Calculated properties

Calculations on the neutral N vacancy (site 3 of 3) in Hf5TiC3N3 (space group P3m1) (36-atom cell, from the pure elements) with SevenNet-0 (machine-learned potential) yield an E_form of 3.58 eV.
Calculations on SrPbCa2Zn2S6 (space group Amm2) with PBEsol (remark: doubtful) yield a harmonic mean of the directional hole effective masses of 0.939 m_e.
Calculations on TiMo2W3PtAl (space group P1) with PBEsol yield a DOS near E_F (about ±0.4 eV) of 0.897 states/eV per atom, a G_VRH of 111.4 GPa, an E_VRH of 291.9 GPa, a highest phonon frequency at q = 0 for the cell used in the calculation of 346.3 cm^-1, a formation energy referenced to the Pmm2 phases of TiMo5PtAl and TiW5PtAl of 1.520 meV per atom and a Poisson's ratio ν_H in the Hill approximation of 0.310.
Calculations on a sheet of HfZrTaSe6 with BLYP yield a DOS near E_F (about ±0.4 eV) of 0.405 states/eV per atom.
With SevenNet-l3i5 (machine-learned potential), we obtain for L12 Fe3Ni(111) (4.0 Å film) a surface energy σ of 1.47 J m⁻².
Calculations on a thin (0001)-oriented layer of Zr3In (about 10 Å thick) with PBEsol yield a DOS near E_F (about ±0.2 eV) of 1.553 states/eV per atom.
With r2SCAN+D3(BJ)-ATM, we obtain for the neutral S vacancy (site 2 of 4) in TiPt3S8 (space group P-3m1) (48-atom cell) a calculated highest occupied to lowest unoccupied eigenvalue gap of 0.070 eV.
With PBEsol, we obtain for Cu3Nb2O8 (space group P-1) (remark: not the ground state) a formation energy per atom of -1.67 eV per atom.
Calculations on a Pt atom occupying an Al lattice site in chalcopyrite CuAlS2 (1 in 8) with PBEsol yield a substitutional energy of 3.41 eV.
With HSE06, we obtain for the neutral P vacancy in SrAuP (space group I-4m2) (30-atom cell) a DOS near E_F (about ±0.4 eV) of 0.179 states/eV per atom.
With PBEsol, we obtain for La3PSe2(001) (space group Immm) (19.2 Å film) a surface energy σ of 0.82 J m⁻².
With BEEF-vdW, we obtain for a Lu atom occupying a Sn lattice site in Ti3Sn (space group Pm-3m) (1 in 8) a substitutional energy of 1.94 eV.